Computed values

Crystal; Symmetry; System; Theory; Remark; Result; experimental value
Rb₂S₂Se₂SrZn₂; Cm, No. 8; -; r²SCAN; doubtful; orientationally averaged effective hole mass (harmonic average) 0.946 m_0; -
AsBiK₂Mg₂; P4mm, No. 99; -; HSE06; doubtful; orientationally averaged effective hole mass (harmonic average) 0.494 m_0; -
InSe; Cmcm; -; r2SCAN+D3(BJ); -; orientationally averaged effective hole mass (harmonic average) 0.228 m_0; InSe (γ, R3m): hole mass 0.17 m_e (along c, photoluminescence)
Ga₅InS₄Se₂; Cm, No. 8; freestanding sheet, 1 ML; LDA; doubtful; orientationally averaged effective hole mass (harmonic average) 2.560 m_0; -
GaInSe₂; P3m1, No. 156; freestanding sheet, 3L; r2SCAN+D3(BJ); -; orientationally averaged effective hole mass (harmonic average) 3.437 m_0; -
Cu2ZrSTe2; C2/m; -; PBEsol; doubtful: the gap is so narrow that the bands may be inverted; orientationally averaged effective hole mass (harmonic average) 0.297 m_0; -
Ag₂Al₂Se₃Te; Fmm2, No. 42; -; r²SCAN; doubtful; orientationally averaged effective hole mass (harmonic average) 0.704 m_0; -
AgAu₂Se₄V; P4̄2m, No. 111; -; r²SCAN; -; orientationally averaged effective hole mass (harmonic average) 0.430 m_0; -
BSSe; P1̄, No. 2; -; r2SCAN+D3(BJ); -; orientationally averaged effective hole mass (harmonic average) 0.815 m_0; -
Ga₂SSeTe; Cm, No. 8; -; r²SCAN; -; orientationally averaged effective hole mass (harmonic average) 0.673 m_0; -
CaLaAgTe3; Cmcm; -; PBEsol; -; "orientationally averaged effective hole mass (harmonic average) 0.490 m_0; G_Hill 10.84 GPa; E_VRH 29.76 GPa; Hill-averaged Poisson ratio 0.373; polycrystalline longitudinal sound velocity 2.958 km s⁻¹; aggregate shear-wave velocity VS 1.330 km s⁻¹"; -
AlBiTe₃; P2₁/m, No. 11; -; HLE17; doubtful; orientationally averaged effective hole mass (harmonic average) 0.826 m_0; -
AsPSr₂Zn; P2₁/m, No. 11; -; r²SCAN; -; orientationally averaged effective hole mass (harmonic average) 0.221 m_0; -
Ga₂SeTe; Pnma, No. 62; -; r2SCAN+rVV10; -; orientationally averaged effective hole mass (harmonic average) 0.306 m_0; -
ClHg₄IN₂; P6₃/mmc, No. 194; -; LDA; doubtful; orientationally averaged effective hole mass (harmonic average) 0.800 m_0; -
Y2TeSe2; C2/m; -; r²SCAN; -; orientationally averaged effective hole mass (harmonic average) 0.382 m_0; -
Cd₅S₂Te₃; Imm2, No. 44; -; GAM; -; orientationally averaged effective hole mass (harmonic average) 0.440 m_0; -
Ga2GeSe; I-42d; -; HSE06; -; orientationally averaged effective hole mass (harmonic average) 0.149 m_0; -
Mn2GeI6; P-31m; -; LDA (VWN); "not the ground state; doubtful"; orientationally averaged effective hole mass (harmonic average) 0.636 m_0; -
Ca₂NSbZn; P2₁/m, No. 11; -; HSE06; -; orientationally averaged effective hole mass (harmonic average) 0.210 m_0; -
Ba₂Pb₃SnTe₆; Cm, No. 8; -; PBEsol; -; "orientationally averaged effective hole mass (harmonic average) 0.267 m_0; excess enthalpy over a mechanical mixture of P3̄m1 BaPb₂Te₃ and P3̄m1 BaSn₂Te₃ 0.797 meV per atom"; -
OsTe₄W₂; P1̄, No. 2; -; PBEsol; doubtful: the gap is so narrow that the bands may be inverted; orientationally averaged effective hole mass (harmonic average) 0.610 m_0; -
Cd₂Hg₂Mg₃Se₁₀Zn₃; Pm, No. 6; -; mTASK; -; "orientationally averaged effective hole mass (harmonic average) 0.398 m_0; median of the optical transition energies 7.223 eV"; -
MgCdTeSe; Cc; -; r²SCAN; -; "orientationally averaged effective hole mass (harmonic average) 0.398 m_0; G_Hill 15.04 GPa; E_VRH 40.50 GPa; excess enthalpy over a mechanical mixture of I4̄2d MgCdSe₂ and I4̄2d MgCdTe₂ 9.001 meV per atom; Hill-averaged Poisson ratio 0.347; polycrystalline longitudinal sound velocity 3.723 km s⁻¹"; -
AlCuSSe; Cc, No. 9; -; MS2; -; orientationally averaged effective hole mass (harmonic average) 0.674 m_0; -
Ba4Hg2As3P; Cm; -; r²SCAN; -; "orientationally averaged effective hole mass (harmonic average) 0.270 m_0; excess enthalpy over a mechanical mixture of Cmc21 Ba₂HgAs₂ and Cmc21 Ba₂HgP₂ -1.323 meV per atom"; -
O₃PbTi; P2₁/m, No. 11; -; SCAN+rVV10; -; orientationally averaged effective hole mass (harmonic average) 1.238 m_0; -
YBO2Se; Cmc21; -; r²SCAN; doubtful; orientationally averaged effective hole mass (harmonic average) 0.738 m_0; -
melilite-type MgO₇Si₂Sr₂; -; -; PBEsol; doubtful; orientationally averaged effective hole mass (harmonic average) 3.483 m_0; -
BrIS₂Zr; P1̄, No. 2; -; r2SCAN+D3(BJ); -; orientationally averaged effective hole mass (harmonic average) 1.865 m_0; -
Ga₂Ge₂O₇; P2₁/c, No. 14; -; PBEsol; doubtful; orientationally averaged effective hole mass (harmonic average) 2.190 m_0; -
CaRb₂S₄Zn₂; C2/m, No. 12; -; r²SCAN; doubtful; orientationally averaged effective hole mass (harmonic average) 1.036 m_0; -